Relaxed structures from a DFT study of the reaction Mo((CH3)3CN)2(N(CH3)2)2* → Mo((CH3)3CN)2(N(CH3)2)* + N(CH3)2* on Si-terminated tetragonal MoSi2(112) precovered with 3.6 I per nm²

They can include metastable forms and reference structures, such as a clean host or a free molecule. Learned potentials proposed many of the starting structures, and made any amorphous part.

A slab (I6Mo32Si80), relaxed in rev-vdW-DF2 with the first 64 atoms held:
118
Lattice="12.8556 0 0 -0.0108 12.8556 0 0 0 27.5" pbc="T T F"
Si 0.033 0.033 6
Si 6.461 0.033 6
Si 3.244 3.247 6
Si 9.672 3.247 6
Si 0.028 6.461 6
Si 6.456 6.461 6
Si 3.239 9.675 6
Si 9.667 9.675 6
Si 4.03 0.817 6.673
Si 10.458 0.817 6.673
Si 0.814 4.031 6.673
Si 7.242 4.031 6.673
Si 4.025 7.245 6.673
Si 10.453 7.245 6.673
Si 0.808 10.459 6.673
Si 7.236 10.459 6.673
Mo 1.63 1.631 7.321
Mo 8.058 1.631 7.321
Mo 4.841 4.845 7.321
Mo 11.269 4.845 7.321
Mo 1.624 8.059 7.321
Mo 8.052 8.059 7.321
Mo 4.836 11.273 7.321
Mo 11.263 11.273 7.321
Si 5.657 2.445 7.968
Si 12.085 2.445 7.968
Si 2.44 5.659 7.968
Si 8.868 5.659 7.968
Si 5.652 8.873 7.968
Si 12.079 8.873 7.968
Si 2.435 12.087 7.968
Si 8.863 12.087 7.968
Si 0.015 0.015 8.641
Si 6.443 0.015 8.641
Si 3.226 3.229 8.641
Si 9.654 3.229 8.641
Si 0.01 6.443 8.641
Si 6.438 6.443 8.641
Si 3.221 9.657 8.641
Si 9.649 9.657 8.641
Mo 4.042 0.829 9.289
Mo 10.47 0.829 9.289
Mo 0.826 4.043 9.289
Mo 7.253 4.043 9.289
Mo 4.037 7.257 9.289
Mo 10.465 7.257 9.289
Mo 0.82 10.471 9.289
Mo 7.248 10.471 9.289
Si 1.642 1.643 9.937
Si 8.069 1.643 9.937
Si 4.853 4.857 9.937
Si 11.281 4.857 9.937
Si 1.636 8.071 9.937
Si 8.064 8.071 9.937
Si 4.847 11.285 9.937
Si 11.275 11.285 9.937
Si 5.639 2.427 10.609
Si 12.066 2.427 10.609
Si 2.422 5.641 10.609
Si 8.85 5.641 10.609
Si 5.633 8.855 10.609
Si 12.061 8.855 10.609
Si 2.417 12.069 10.609
Si 8.845 12.069 10.609
Mo 9.659 3.228 11.25
Mo 6.442 6.443 11.248
Mo 0.04 0.013 11.256
Mo 6.44 0.022 11.267
Mo 3.235 3.226 11.25
Mo 0.014 6.438 11.251
Mo 3.216 9.678 11.274
Mo 9.649 9.66 11.253
Si 3.993 0.84 11.83
Si 10.457 0.804 11.849
Si 7.243 4.031 11.844
Si 10.447 7.227 11.847
Si 0.807 4.018 11.851
Si 4.022 7.239 11.858
Si 0.797 10.466 11.859
Si 7.232 10.453 11.861
Si 8.075 1.638 12.704
Si 4.842 4.859 12.739
Si 1.625 8.037 12.731
Si 8.067 8.05 12.74
Si 4.851 11.251 12.735
Si 1.642 1.638 12.803
Si 11.28 4.841 12.779
Si 11.284 11.249 12.755
Mo 12.053 2.411 13.144
Mo 2.412 5.629 13.129
Mo 5.628 8.836 13.135
Mo 12.043 8.817 13.116
Mo 5.631 2.432 13.159
Mo 8.836 5.625 13.151
Mo 8.841 12.036 13.165
Mo 2.391 12.046 13.274
Si 3.265 3.252 13.85
Si 6.464 6.47 13.847
Si 9.713 9.635 13.849
Si 0.01 12.852 13.838
Si 9.686 3.224 13.855
Si 0.056 6.435 13.853
Si 3.285 9.607 13.863
Si 6.58 12.832 13.858
Si 4.349 0.565 14.247
Si 10.481 0.702 14.321
Si 7.24 3.976 14.307
Si 0.863 3.91 14.439
Si 10.498 7.106 14.44
Si 0.894 10.11 14.435
Si 4.058 7.088 14.463
Si 7.355 10.18 14.47
I 2.984 12.642 16.202
I 0.767 3.793 16.938
I 10.352 6.972 16.932
I 0.547 10.008 16.922
I 4.072 7.022 16.964
I 7.299 10.321 16.968
